DFT results

formula; symmetry; case; functional; remark; formation energy [eV per atom]
Zn4P; Pm-3m; -; PET-OMAD-S (machine-learned potential); -; 0.44
LaYAl2O6; P-3m1, trigonal; -; r²SCAN; -; -3.47
Cd5Be3Se6Te2; R3m; -; optPBE-vdW; doubtful: it includes the strain energy of another functional's geometry; -0.48
RbIF6; R-3m, rhombohedral; -; AM05; -; -1.98
C14H24Ge2; C2/m, monoclinic; -; PET-OMAD-S+D3(BJ) (machine-learned potential); -; -0.04
C14H18Au2Cl4N2; C2/m, monoclinic; -; TPSS; doubtful: it includes the strain energy of another functional's geometry; -0.16
Rb2CaHgF6; Fm-3m, cubic; -; PBEsol; -; -2.71
LiZnBN2; I-4m2, tetragonal; -; PET-OMAD-S (machine-learned potential); -; -0.65
Ti3Ru2Ir; I4/mmm, tetragonal; I4/mmm order with 67% unlike pairs; r²SCAN; -; -0.88
FePtNi14; Amm2, orthorhombic; -; PET-OMat-S (machine-learned potential); -; -0.02
LaLu5IrSe2; Amm2, orthorhombic; -; PET-MAD-S 1.6 (machine-learned potential); doubtful: it relaxed to a cell whose proportions differ from the given one's by over 8%; -0.94
Fe7Pt; I4/mmm; -; r²SCAN; -; -0.13
WMo2S5Te; P3m1, trigonal; -; rev-vdW-DF2; -; -0.84
Ru5Ni2Si2Ge2; P3m1, trigonal; -; r²SCAN; doubtful: it includes the strain energy of another functional's geometry; -0.21
Ru4IrNiAl6; P4mm, tetragonal; -; MS-B86bl; doubtful: it includes the strain energy of another functional's geometry; -0.78
Mg5RhAg; P4/mmm; -; r²SCAN; -; -0.20